CuZnSe2 [I-42d] / DFT (r2SCAN) / energy of formation -0.47 eV/atom
MgAg<sub>3</sub> [P6<sub>3</sub>/mmc, No. 194] / DFT (r2SCAN) / energy of formation -0.13 eV/atom
Ba<sub>2</sub>ThTeO<sub>6</sub> [R-3, No. 148] / DFT (r2SCAN) / energy of formation -2.72 eV/atom
YTl<sub>3</sub>O [P4/nmm, No. 129] / r²SCAN+rVV10 / energy of formation -1.36 eV/atom